First-principles data

Experiment gives NaF (Fm-3m) a cohesive energy of 181.8 kcal/mol.
Task: estimate the AFQMC result for rock salt NaF.
Answer: cohesive energy (E_coh) 4.018 eV per atom

Q: What does AFQMC give for SrSiO3 [R-3]?
A: The cohesive energy (E_coh) is 5.877 eV per atom.

Task: estimate the AFQMC result for InPSSe3 [P1, triclinic].
Answer: cohesive energy (E_coh) 3.193 eV per atom

Task: estimate the AFQMC result for BaCaB2O5 [C2, monoclinic].
Answer: cohesive energy (E_coh) 6.260 eV per atom